Computed values

When substitutional Cr (CrC) in diamond (carbon) (charge -1, spin 1/2, about D2d symmetry, nucleus: C with 4 C at 1.50 to 1.56 Å, 2.56 Å from the atom with the most spin, mean of 4 alike) is calculated with PBEsol on HSE06 geometries, the isotropic ¹³C hyperfine coupling constant is 37.2 MHz, the anisotropic ¹³C HFC A_aniso (A∥ = A_iso + 2A_aniso) is 2.10 MHz and the local spin population from Voronoi analysis is 0.016 electrons.
We ran DD-PBE0 on HSE06 geometries on a B–Mg defect pair (BSi–MgSi) in 4H-silicon carbide (4H polytype, charge -2, spin 1/2, on the quasi-cubic site of Si and the quasi-cubic site of Si, about C1 symmetry, nucleus: C with 1 B at 1.67 Å, 2 Si at 1.87 to 1.88 Å and 1 Mg at 2.20 Å, with the most spin) and found that its isotropic ¹³C hyperfine coupling constant is 50.2 MHz, its anisotropic ¹³C HFC A_aniso (A∥ = A_iso + 2A_aniso) is 52.1 MHz and its local spin population from Voronoi analysis is 0.550 electrons.